tungsten sulfide selenide (Pnma); r²SCAN+rVV10; cell volume per atom: 19.5 A^3/atom
Zr₃Mo₂Ga₃B (P6₃/mcm); DFT (r2SCAN); net spin moment: 0.00 μB per atom
ThCr₂Ge₂C (P4/mmm); DFT (PBE); net spin moment: 0.00 μB per atom
calcium monouranate (R3̄m); DFT (r2SCAN); net spin moment: 0.00 μB per atom
NaInI₂ (R3̄m); hybrid DFT (HSE06); calculated Eg: 2.67 eV
BaMgSi (P4/nmm); DFT (PBE); net spin moment: 0.00 μB per atom
GaSb, doped with 10^19.56 cm⁻³ Zn, grown at 550 °C with anion share 0.75 and 10^−1 bar of hydrogen, annealed at 400 °C; HSE (33% exact exchange) with Kumagai-Oba correction; acceptor ionization energy EA: 0.0106 eV
PaCF (R3̄m); DFT (r2SCAN); E_form: -2.03 eV/atom
TaVO₅ (P4/n); DFT (r2SCAN); theoretical density: 5.70 g/cm3; energy relative to the most stable decomposition products: 26 meV per atom; E_coh: 6.64 eV/atom
YRu₂P₂ (I4/mmm); DFT-LDA; cell volume per atom: 15.0 A^3/atom
LiInF₄ (Pbcn); r²SCAN+rVV10; net spin moment: 0.00 μB per atom
Na₂MgCl₄ (Pbam); r²SCAN+rVV10; theoretical density: 2.32 g/cm3; energy relative to the most stable decomposition products: 5 meV per atom; E_coh: 3.51 eV/atom
alpha-lithium metaaluminate (101̄4) surface (R3̄m); r²SCAN+rVV10; γ_surf: 1.30 J m⁻²
MoSe2: monolayer MoSe2 with 3 H added and 2 Se removed, structure d9eab8; our DFT code (PBEsol); total energy change from the initial state: -3.24 eV
EuOs₂Si₂ (I4/mmm), face: (0 0 1); a learned potential, on slabs that it relaxed and DFT didn't; Wulff-averaged surface energy from slabs optimized by a machine learning interatomic potential without DFT relaxation: 2.10 J m⁻²; surface area share of the dominant form in the equilibrium morphology (slabs relaxed by ML potential, not DFT): 25 %; equilibrium crystal shape (ECS) flatness (slabs relaxed by ML potential, not DFT): 1.55; equilibrium crystal shape (ECS) elongation from MLFF-relaxed slabs without DFT relaxation: 1; ECS sphericity from MLFF-relaxed slabs without DFT relaxation: 0.94; relative area of the {001} form in the equilibrium morphology (slabs optimised with a machine-learning force field, not by DFT): 19 %
Bi in Ag at 320 °C and −1.5 GPa; VASP (PBE) (remark: positive pressure is hydrostatic tension); solute–vacancy exchange barrier: 0.364 eV; attempt frequency (ν*): 1.73 THz; activation energy Q for solute diffusion: 1.31 eV; log10 of the impurity diffusion coefficient in cm² s⁻¹: -13.20